Compound; Space group; Functional; Result
SrZnGe; P63/mmc; r2SCAN; "average volume of strontium atoms by Bader partitioning 20.0 Å³; average volume of zinc atoms by Bader partitioning 20.9 Å³; average volume of germanium atoms by Bader partitioning 32.4 Å³"
La2AgZn4In3; P-4m2; r2SCAN; "average volume of lanthanum atoms by Bader partitioning 24.7 Å³; average volume of silver atoms by Bader partitioning 23.3 Å³; average volume of zinc atoms by Bader partitioning 18.9 Å³; average volume of indium atoms by Bader partitioning 25.2 Å³"
MnCr2VTe6; R3; r2SCAN+rVV10; "average volume of manganese atoms by Bader partitioning 12.9 Å³; average volume of chromium atoms by Bader partitioning 12.5 Å³; average volume of vanadium atoms by Bader partitioning 12.3 Å³; average volume of tellurium atoms by Bader partitioning 34.0 Å³"
Y6CoZn5; Immm; r2SCAN; "average volume of yttrium atoms by Bader partitioning 17.3 Å³; average volume of cobalt atoms by Bader partitioning 26.7 Å³; average volume of zinc atoms by Bader partitioning 26.9 Å³"
C12H18Cu4I4N4; P-1; r2SCAN+rVV10; "average volume of nitrogen atoms by Bader partitioning 11.5 Å³; average volume of hydrogen atoms by Bader partitioning 6.2 Å³; average volume of copper atoms by Bader partitioning 14.8 Å³; average volume of carbon atoms by Bader partitioning 8.8 Å³; average volume of iodine atoms by Bader partitioning 41.0 Å³"
Hf2ZrNiPd3As4; Pm; r2SCAN; "average volume of hafnium atoms by Bader partitioning 13.7 Å³; average volume of zirconium atoms by Bader partitioning 14.0 Å³; average volume of nickel atoms by Bader partitioning 13.0 Å³; average volume of palladium atoms by Bader partitioning 18.1 Å³; average volume of arsenic atoms by Bader partitioning 21.0 Å³"
C14H22I2N2O4PtS2; P-1; r2SCAN+rVV10; average volume of iodine atoms by Bader partitioning 49.4 Å³
YPt4; Imma; r2SCAN; "average volume of yttrium atoms by Bader partitioning 12.5 Å³; average volume of platinum atoms by Bader partitioning 18.3 Å³"